- cubic LiMg2Ag (Fm-3m, no. 225): DFT (PBE) cell parameter a 6.675 Å, calculated density 3.650 g/cm3, avg. NN distance rNN 2.890 Å, mean Ag–neighbor distance (8 nearest neighbors) 2.890 Å
- YNi2Si2 (I4/mmm), Al substituting for Ni, 1 in 10: DFT (PBE) cell parameter a 3.960 Å, c lattice constant 9.727 Å, ⟨d⟩ from the doped site to its 4 NNs 2.461 Å, per-atom volume change ΔV/V0 1.342 %
- monoclinic SnC3O8 (C2, no. 5), Al atom occupying a C lattice site (Al_C) (site 2 of 2), 1 out of 6: DFT (PBEsol) cell parameter a 6.258 Å, b-axis length 6.310 Å, c lattice constant 6.464 Å, ⟨d⟩ from the doped site to its 4 NNs 1.740 Å, per-atom volume change ΔV/V0 12.70 %
- α-Ta2C: DFT (r2SCAN) cell parameter a 3.113 Å, c lattice constant 4.947 Å; vs experimental value: a = 3.091 Å (α, hexagonal)
- Nb4As3P (C2), C substituting for As (site 2 of 2), 1 in 12: DFT (r2SCAN) cell parameter a 4.808 Å, b-axis length 11.64 Å, c lattice constant 4.804 Å, ⟨d⟩ from the doped site to its 6 NNs 2.398 Å, per-atom volume change ΔV/V0 -2.117 %
- tetragonal CoAgAl2 (P4/mmm, no. 123), -3% biaxial strain in the (001) plane, indexed on the ordered cell: DFT (PBEsol) cell parameter a 2.764 Å, c lattice constant 7.041 Å
- orthorhombic HfNbTi2O8 (Pmmm, no. 47): DFT (r2SCAN) cell parameter a 3.050 Å, b-axis length 6.651 Å, c lattice constant 6.681 Å
- cubic TiO (Pm-3m, no. 221): DFT (PBE) cell parameter a 4.082 Å
- hexagonal Ru3Rh (P-6m2, no. 187), Au atom occupying a Ru lattice site (Au_Ru) (next to 12 Ru), biaxial ε∥ = -0.5% on (0001), 16.7% Au: DFT (PBE) cell parameter a 2.709 Å, c lattice constant 8.926 Å, ⟨d⟩ from the doped site to its 12 NNs 2.812 Å, per-atom volume change ΔV/V0 3.134 %
- monoclinic ordered Ge0.8Si0.2 (C2/m, no. 12): DFT (LDA) cell parameter a 13.09 Å, b-axis length 3.950 Å, c lattice constant 9.664 Å
- orthorhombic Li3Mg3Ag2 (Amm2, no. 38), Au atom occupying a Mg lattice site (Au_Mg) (site 1 of 2), x_Au = 16.7%: DFT (PBEsol) cell parameter a 4.579 Å, b-axis length 6.637 Å, c lattice constant 9.111 Å, ⟨d⟩ from the doped site to its 12 NNs 2.899 Å, per-atom volume change ΔV/V0 -3.961 %
- tetragonal ordered K0.5Rb0.5H (P4/mmm, no. 123): DFT (PBEsol) cell parameter a 3.432 Å, c lattice constant 6.872 Å